When a regular Ge-Ge bond with added NH near the interface of nitrided GeO2 on Ge(001) (distance from interface 2 into the Ge: 1.1 Å) is calculated with HISS (remark: one site in one model; one charge is only metastable; a lower structure may be missing; the defect moves or rebonds away from this site; a nearby site is lower; a lower state of another sort isn't counted; the same calculation in HSE06 missed its lab check), the transition level above valence band of Ge (+1/0) is -1.13 eV.